Simulation summary

Task: estimate the r2SCAN+rVV10 result for RbNa2NpBr6 (R3).
Answer: sizes of spin moments (with spin-orbit coupling, Np) 3.64 μB and net spin moment (with spin-orbit coupling) 3.88 μB per formula unit

Task: estimate the r2SCAN+rVV10 result for C18H10ClN3O3 (P-1).
Answer: calculated least direct gap 2.86 eV

Task: estimate the r2SCAN+rVV10 result for CaInBi2 (P4/mmm).
Answer: states at the Fermi level 0.40 per eV per atom

Q: What does r2SCAN meta-GGA give for HfMn2 (R-3m) (remark: metallic, and in good metals electrons carry most of the heat)?
A: The bulk over shear modulus is 0.73, the longitudinal sound speed is 4.34 km/s, the transverse sound speed is 3.02 km/s, the mean sound speed is 3.29 km/s, the Debye temperature is 392 K and the minimum lattice thermal conductivity is 0.93 W/(m K).

Q: What does r2SCAN meta-GGA give for Nb4FeCo (I422)?
A: The electrons per atom (filled shells, Nb 4d) is 4.3, the band centre from the Fermi level (filled shells, Nb 4d) is -2.07 eV, the electrons per atom (filled shells, Fe 3d) is 6.7, the band centre from the Fermi level (filled shells, Fe 3d) is -2.56 eV, the electrons per atom (filled shells, Co 3d) is 7.8 and the band centre from the Fermi level (filled shells, Co 3d) is -2.40 eV.

Q: What does r2SCAN+rVV10 give for C12H14N2O6S (C2/c)?
A: The quadrupole coupling size (S) is 10.9 MHz and the highest NQR line (S) is 5.75 MHz.

Q: What does r2SCAN + spin-orbit coupling give for Al4VO7 (Cmcm)?
A: The orbital moments (spins along c, V) is -0.032 μB and the orbital moments (spins along a, V) is -0.032 μB.

Task: estimate the r2SCAN+rVV10 result for RbBiZn2Br8 (R-3).
Answer: field gradient Vzz (Rb) 1.57 ×10²¹ V/m², field gradient's asymmetry (Rb) 0.00, quadrupole coupling size (Rb) 5.08 MHz, highest NQR line (Rb) 2.54 MHz, field gradient Vzz (Bi) -0.68 ×10²¹ V/m² and field gradient's asymmetry (Bi) 0.00

Q: What does r2SCAN meta-GGA give for La3NiCu3 (C2/m)?
A: The energy of formation is -0.2 eV/atom.

Task: estimate the r2SCAN+rVV10 result for C18H16CdN14O2 (P-1).
Answer: electrons per atom (filled shells, N 2p) 3.4, band centre from the valence band top (filled shells, N 2p) -4.22 eV, electrons per atom (filled shells, H 1s) 0.6 and band centre from the valence band top (filled shells, H 1s) -6.36 eV

Q: What does r2SCAN+rVV10 give for RbUH2Br8 (P-1)?
A: The electron mass (at 13° from [1−10]) is 7.2 m_e, the electron mass (at 19° from [11−1]) is 16 m_e and the electron mass (at 19° from c) is 31 m_e.

Q: What does r2SCAN+rVV10 give for C4H6CuN8 (P2_1/c)?
A: The field gradient Vzz (Cu) is -9.39 ×10²¹ V/m², the field gradient's asymmetry (Cu) is 0.16, the quadrupole coupling size (Cu) is 49.9 MHz and the highest NQR line (Cu) is 25.1 MHz.

Q: What does r2SCAN meta-GGA give for Ag2UO2(SeO3)2 (P21/c)?
A: The electrons per atom (filled shells, Se 4p) is 2.1, the band centre from the valence band top (filled shells, Se 4p) is -5.34 eV, the electrons per atom (filled shells, O 2p) is 4.7 and the band centre from the valence band top (filled shells, O 2p) is -3.33 eV.

Q: What does r2SCAN+rVV10 give for RbGePo3 (P-1)?
A: The nearest neighbours (Ge–Po) is 2.67 Å and the nearest neighbours (Rb–Po) is 3.72 Å.

Task: estimate the r2SCAN meta-GGA result for TiIrAu (C2/m).
Answer: mean interband ε2 from 800 to 2500 nm 29

Q: What does r2SCAN meta-GGA give for Ni5PtZn2 (Cmmm)?
A: The interband ε2 (0.5 eV) is 64, the interband ε2 (0.75 eV) is 58, the interband ε2 (1 eV) is 51, the interband ε2 (1.25 eV) is 37, the interband ε2 (1.5 eV) is 28 and the interband ε2 (2 eV) is 21.